Calculated properties

Within DFT (r2SCAN), Mg3Ga [Pm-3m] is found to have a states at the Fermi level per eV per atom of its element (Ga 4s) of 0.052 and a states at the Fermi level per eV per atom of its element (Ga 4p) of 0.67.
Pd5AgBi [#123] was studied in DFT (r2SCAN), where its states at the Fermi level per eV per atom of its element (Pd 4d) equals 0.50, its states at the Fermi level per eV per atom of its element (Ag 4d) equals 0.14, its states at the Fermi level per eV per atom of its element (Bi 6s) equals 0.083 and its states at the Fermi level per eV per atom of its element (Bi 6p) equals 0.53.
Sr2CaSi2 [#71] was studied in DFT (r2SCAN), where its states at the Fermi level per eV per atom of its element (Sr 4d) equals 0.088, its states at the Fermi level per eV per atom of its element (Ca 3d) equals 0.093 and its states at the Fermi level per eV per atom of its element (Si 3p) equals 0.14.
Ni4BP [#123] was studied in DFT (r2SCAN), where its states at the Fermi level per eV per atom of its element (Ni 3d) equals 0.51, its states at the Fermi level per eV per atom of its element (B 2p) equals 0.20 and its states at the Fermi level per eV per atom of its element (P 3p) equals 0.45.